formula  space group  method  result
K3HBrCl  P2_1/m  r²SCAN+rVV10  n-type DOS effective mass 1.6 mₑ; effective density of states for electrons at T = 300 K 4.9e+19 cm^-3; spacing of the two lowest CBs 0.70 eV; mh* 8.1 mₑ; hole density-of-states effective mass 12 mₑ; 300 K effective density of valence-band states NV 1e+21 cm^-3
In2Au2SrBa  P-3m1  DFT (r2SCAN)  E_form -0.68 eV atom⁻¹
Pd6CuSe2  Fmmm  DFT (r2SCAN)  Pd 4d PDOS at EF (states/eV/Pd atom) 0.32; Cu 3d PDOS at EF (states/eV/Cu atom) 0.21; Se 4p PDOS at EF (states/eV/Se atom) 0.45
Sr2Ru2GeN  Immm  DFT (r2SCAN)  interband contribution to ε2 at 0.5 eV 14; interband contribution to ε2 at 0.75 eV 7.2; interband contribution to ε2 at 1 eV 10; interband contribution to ε2 at 1.25 eV 14; interband contribution to ε2 at 1.5 eV 11; interband contribution to ε2 at 2 eV 11
Ni2CoAl  I4/mmm  DFT (r2SCAN)  shear modulus G 82.6 GPa; Young's modulus E 217 GPa; ν 0.31; crystallographic density Dx 7.57 g cm⁻³; bulk modulus under hydrostatic loading 191 GPa; universal anisotropic index 1.8
Al3CuCa3Si2  P-62m  DFT (r2SCAN)  width of the hyperbolic region 0.00 eV; average interband ε₂ between 800 and 2500 nm 26
Pa3PtCs2O12  R-3m  DFT (r2SCAN)  atomic volume 19.4 A^3/atom
YPd2Zn  Pmmn  DFT (r2SCAN)  principal EFG component Vzz at the Zn site -4.32 ×10²¹ V/m²; quadrupole asymmetry parameter for zinc 0.18; magnitude of the Zn quadrupole coupling constant 12.8 MHz; Zn NQR frequency ν_NQR (highest line) 3.80 MHz
SnK2Si3O9  R3  hybrid DFT (HSE06)  calculated direct gap Eg^dir 6.05 eV; calculated Eg^SOC 5.99 eV; calculated Eg^dir (with SOC) 6.05 eV
Ti5Si3C  P63/mcm  DFT (r2SCAN)  E_form -0.87 eV atom⁻¹
NbTiZr6  I4/mmm  DFT (r2SCAN)  average atomic basin volume of zirconium from Bader analysis 22.0 Å³; average atomic basin volume of titanium from Bader analysis 17.0 Å³; average atomic basin volume of niobium from Bader analysis 26.6 Å³
AgCuNi2N  P4/mmm  DFT (r2SCAN)  per-atom electron population of the occupied N(2p) states 4.4; centre of gravity of the occupied N 2p states with respect to the Fermi energy -6.33 eV
Pt12Sc2Ge7  P-6  DFT (r2SCAN)  D(EF) with spin-orbit interaction 0.27 per eV per atom
ordered GeTe0.2Se0.8  C2/m  r²SCAN shifted to the HSE06 gap  refractive index at 589 nm for light polarized at 9° to a 6.06; refractive index n along [010] at λ = 589 nm 6.28; n (λ = 589 nm, E nearly ⊥ ab) 6.36
PtIrNb6  Pm-3  DFT (r2SCAN)  interband contribution to ε2 at 0.5 eV 131; interband contribution to ε2 at 0.75 eV 81; interband contribution to ε2 at 1 eV 63; interband contribution to ε2 at 1.25 eV 50; interband contribution to ε2 at 1.5 eV 47; interband contribution to ε2 at 2 eV 37
Zn6PdIr2  P-31m  DFT (r2SCAN)  interband contribution to ε2 at 3 eV 7.5; interband contribution to ε2 at 5 eV 11